Calculated properties

Q: What does MACE-MPA-0 (machine-learned potential) give for rhombohedral TiNi$_{2}$Al$_{2}$ (No. 160)?
A: The formation energy is -0.30 eV/atom.

Q: What does BLYP give for NbPt3 (I4/mmm) (remark: doubtful: it includes the strain energy of another functional's geometry)?
A: The formation energy is -0.58 eV/atom.

Task: estimate the HSE06 hybrid DFT result for AlB2-type WB$_{2}$.
Answer: formation energy -0.04 eV/atom

Task: estimate the RPA@PBEsol result for cubic AlCo$_{2}$ (No. 227) (remark: doubtful: it includes the strain energy of another functional's geometry).
Answer: formation energy -0.08 eV/atom

Task: estimate the DFT (PBEsol) result for rhombohedral VGeO$_{2}$ (No. 166) (remark: doubtful).
Answer: formation energy -1.72 eV/atom

Task: estimate the optPBE-vdW result for monoclinic BaSrCa$_{2}$Ag$_{2}$ (No. 12) (2 + 2 superlattice) (remark: doubtful: it includes the strain energy of another functional's geometry).
Answer: formation energy -0.22 eV/atom

Q: What does DFT (PBEsol) give for Ti3Sn (Cmcm)?
A: The formation energy is -0.36 eV/atom.

Task: estimate the PET-OMat-S (machine-learned potential) result for trigonal TaCoNiAl (No. 156) (3 + 3 superlattice).
Answer: formation energy -0.45 eV/atom

Q: What does r2SCAN meta-GGA give for orthorhombic Pd$_{2}$NiPtSi$_{2}$ (No. 25) (3 + 3 superlattice)?
A: The formation energy is -0.65 eV/atom.

Q: What does DFT (PBEsol) give for Ca2AuN (Cmcm)?
A: The formation energy is -0.84 eV/atom.

Q: What does DFT (PBEsol) give for trigonal AlSiSb (No. 156)?
A: The formation energy is 0.04 eV/atom.

Task: estimate the MACE-MPA-0 (machine-learned potential) result for tetragonal CrMoB (No. 125) (2 + 2 superlattice).
Answer: formation energy -0.30 eV/atom